Simulation summary

When Au₂Lu₂Sc [P4/mbm] is calculated with DFT (r2SCAN), the volume is 22.8 Å³ per atom. When MgB₂O₄ (magnesium metaborate) [I-4] is calculated with QSGW, the theoretical band gap is 11.63 eV.